Simulation summary

| crystal | space group | theory | result |
|---|---|---|---|
| tetragonal PtAu2Zn | P4/mmm | DFT-r2SCAN | unscreened plasma energy of the conduction electrons 5.00 eV; unscreened plasma energy (minimum over polarisation directions) 3.73 eV; quasi-static Q_LSPR (−ε1/ε2) at 633 nm 0.09; αs (opaque sample) 37 %; T_vis of a 10 nm film 18 %; hyperbolic window width 0.17 eV |
| GdYCBr2 | P3m1 | r2SCAN+rVV10 | mean Bader basin volume V_Bader of Gd 16.6 Å^3; mean Bader basin volume V_Bader of Y 14.5 Å^3; mean Bader basin volume V_Bader of C 20.9 Å^3; mean Bader basin volume V_Bader of Br 34.0 Å^3 |
| hexagonal CaLa4Si3O13 | P6_3 | r2SCAN with spin–orbit coupling | r2SCAN Eg w/ SOC 5.25 eV |
| monoclinic HfTa3N6 | P2_1/m | DFT-HSE06 | theoretical electronic band gap 0.00 eV |
| monoclinic Cs2YP2S7 | C2 | r2SCAN+rVV10 | Cs 5p PDOS per atom integrated over occupied states 6.0; centroid of the occupied Cs 5p PDOS (E_VBM = 0) -7.39 eV; Y 4d PDOS per atom integrated over occupied states 1.7; P 3p PDOS per atom integrated over occupied states 2.9; S 3p PDOS per atom integrated over occupied states 4.7; centroid of the occupied S 3p PDOS (E_VBM = 0) -2.11 eV |
| orthorhombic PdCu5Al6 | Cmmm | DFT-r2SCAN | optical reflectivity R at 450 nm 70 %; optical reflectivity R at 550 nm 68 %; optical reflectivity R at 633 nm 68 %; optical reflectivity R at 650 nm 68 % |
| hexagonal Mg2Zr2GaAl | P-6m2 | DFT-r2SCAN | mean interband ε″ (800–2500 nm) 29 |
| CaYAl4 | F-43m | DFT-r2SCAN | average Bader charge of Ca 1.24 e; average Bader charge of Y 1.42 e; average Bader charge of Al -0.67 e |
| LaY2AlN | P4/mmm | DFT-r2SCAN | color coordinate L* 77; a* 0.00; b* coordinate in CIELAB colour space 0.00; metric chroma C*ab 0.00 |
| rhombohedral La2Mn2Ni15 | R-3m | DFT-r2SCAN | mean Bader basin volume V_Bader of La 19.2 Å^3; mean Bader basin volume V_Bader of Mn 11.1 Å^3; mean Bader basin volume V_Bader of Ni 12.5 Å^3 |
| rhombohedral Ni2Cu3 | R-3m | DFT-r2SCAN | absorption cross section per unit volume of a small sphere in water from 400 to 700 nm 19 μm²/μm³; absorption cross section per unit volume of a small sphere in water from 700 to 1350 nm 3.9 μm²/μm³ |
| monoclinic KEuGeS4 | P2_1 | r2SCAN+rVV10 | electric field gradient (EFG) Vzz at potassium nuclei 0.91 ×10²¹ V/m²; η of the EFG at K 0.32; absolute value of the nuclear quadrupole coupling constant of potassium 1.33 MHz; highest K NQR frequency 0.674 MHz; electric field gradient (EFG) Vzz at germanium nuclei -2.68 ×10²¹ V/m²; η of the EFG at Ge 0.59 |